MS-B86bl gives the neutral carbon interstitial in tetragonal VNb<sub>2</sub>Si<sub>2</sub> (P4/mbm) (30-atom supercell, referenced to the pure elements) (remark: doubtful: it includes the strain energy of another functional's geometry) a defect formation energy of 0.27 eV.
r²SCAN gives a neutral silver-on-silicon antisite in hexagonal AgSrSi (P6<sub>3</sub>/mmc) (24-atom supercell, referenced to the pure elements) a defect formation energy of 0.27 eV.
rVV10 gives a neutral F interstitial in Hf2ZrTi2S10 (P-3m1) (45-atom cell, from the pure elements) a defect formation energy of -1.32 eV.
PET-OMAD-S (machine-learned potential) gives a neutral Tl-on-Pb antisite in Tl2PbHfSe4 (C2/c) (32-atom cell, from the pure elements) a defect formation energy of 0.57 eV.
MACE-MPA-0 (machine-learned potential) gives the neutral hydrogen interstitial in rhombohedral Nb<sub>3</sub>C<sub>2</sub> (R-3c) (C-rich limit, 40-atom supercell) a defect formation energy of -0.37 eV.
vdW-DF3-opt1 predicts that a neutral vacant strontium site (next to 7 Cu and 6 Sr) in orthorhombic GaCu<sub>3</sub>Sr<sub>4</sub> (Pmm2) (32-atom supercell, referenced to the pure elements) (remark: doubtful: it includes the strain energy of another functional's geometry) has a defect formation energy of 1.86 eV.
LDA predicts that a neutral Si vacancy (site 1 of 3) in Ca2RhPt3Si4 (P-4m2) (40-atom cell, from the pure elements) (remark: doubtful: it includes the strain energy of another functional's geometry) has a defect formation energy of 1.67 eV.
vdW-DF-C09 gives a neutral vacant molybdenum site in rhombohedral Al<sub>3</sub>Mo<sub>2</sub>V<sub>2</sub> (R-3m) (28-atom supercell, referenced to the pure elements) (remark: doubtful: it includes the strain energy of another functional's geometry) a defect formation energy of 2.11 eV.
r²SCAN+rVV10 predicts that a neutral Li interstitial in LaNiO3 (Imma) (40-atom cell, from the pure elements) (remark: doubtful: it includes the strain energy of another functional's geometry) has a defect formation energy of 0.30 eV.
PET-OMat-S (machine-learned potential) gives a neutral Li interstitial in In3Al2NP4 (Cm) (30-atom cell, from the pure elements) a defect formation energy of -0.55 eV.
r²SCAN gives a neutral tin-on-platinum antisite in monoclinic Pt<sub>2</sub>Sn<sub>2</sub>S<sub>7</sub>Te (Cm) (24-atom supercell, referenced to the pure elements) a defect formation energy of 0.08 eV.
r²SCAN gives a neutral vacant silver site in tetragonal AgNiPd<sub>6</sub> (P4/mmm) (32-atom supercell, referenced to the pure elements) a defect formation energy of 1.45 eV.